First-principles data

DFT-HSE06 run on MnO6SrTe (space group P312) finished: calculated band gap Eg = 4.36 eV
r²SCANh run on Bi3NdO6 (space group R3) (remark: 4f levels left out) finished: calculated band gap Eg = 3.39 eV
DFT-HSE06 run on Ac2SnTe (space group I41/amd) finished: calculated band gap Eg = 0.00 eV
PBE0 run on BBeLiO3 (space group P-1) finished: calculated band gap Eg = 8.86 eV
evGW0 run on Ge7O16Ti (space group Immm) finished: calculated band gap Eg = 4.96 eV
HSE06+D3 run on strontium zirconium selenide (space group Pnma) finished: calculated band gap Eg = 0.61 eV
DFT-r2SCAN run on CdS3Zn2 (space group Cc) finished: calculated band gap Eg = 2.18 eV
DFT-r2SCAN run on silver(I) orthoborate (space group R-3c) finished: calculated band gap Eg = 1.21 eV
DFT-HSE06 run on aurous cyanide (space group P6mm) finished: calculated band gap Eg = 1.84 eV
DFT-HSE06 run on CaF2 (space group Fm-3m) finished: calculated band gap Eg = 9.45 eV; vs observed: band gap 11.6 eV
r²SCAN+rVV10 run on Co2AsTe2 (space group P63/mmc) finished: calculated band gap Eg = 0.00 eV
DFT-HSE06 run on GaNaTe4Zn2 (space group I-42m) finished: calculated band gap Eg = 1.87 eV
DFT-HSE06 run on Ba4In2Se5Te2 (space group P4/mbm) finished: calculated band gap Eg = 2.71 eV
GW (G0W0@r²SCAN) run on CaAu2O4 (space group I41/a), start: r²SCAN finished: calculated band gap Eg = 3.40 eV
DFT-r2SCAN run on GeNi2Sr (space group P63/mmc) finished: calculated band gap Eg = 0.00 eV
r²SCAN+rVV10 run on Nb6O11Sr3 (space group P-3m1) finished: calculated band gap Eg = 0.66 eV
DFT-HSE06 run on YBiSn2O7 (space group Imma) finished: calculated band gap Eg = 4.19 eV
HSEsol run on AlPSeZn (space group R3m) finished: calculated band gap Eg = 2.79 eV
DFT-HSE06 run on AlAsSZn (space group R3m) finished: calculated band gap Eg = 2.30 eV
r²SCAN+U run on tricalcium magnesium disilicate (space group Pmc21) finished: calculated band gap Eg = 4.75 eV
DFT-HSE06 run on PbMg(CO3)2 (space group R-3) finished: calculated band gap Eg = 5.82 eV
r²SCANh run on AgBHg2S4 (space group Pmn21) finished: calculated band gap Eg = 1.60 eV
r²SCAN+U run on BaCuFO4P (space group P212121) finished: calculated band gap Eg = 2.26 eV
DFT-HSE06 run on Li2Si2O5 (space group Ccc2) finished: calculated band gap Eg = 7.12 eV
r²SCAN+U run on NaBi2FeO6 (space group R3) finished: calculated band gap Eg = 1.25 eV
DFT-r2SCAN run on CdAlSbTe (space group Pmm2) finished: calculated band gap Eg = 0.70 eV
DD-RSH-CAM run on O11Te4Tm2 (space group C2/c) (remark: 4f levels left out) finished: calculated band gap Eg = 5.62 eV
an optimally tuned hybrid with spin-orbit coupling run on In2O6SnZn (space group R3) finished: calculated band gap Eg = 3.48 eV
DFT-r2SCAN run on HgLa2O2 (space group I4/mmm) finished: calculated band gap Eg = 0.00 eV
DFT-HSE06 run on SrSCl (space group Cmce) finished: calculated band gap Eg = 3.03 eV
r²SCAN+rVV10 run on NaSr3NbO6 (space group R-3c) finished: calculated band gap Eg = 3.88 eV
DFT-HSE06 run on NaCd2InS4 (space group Cm) finished: calculated band gap Eg = 2.23 eV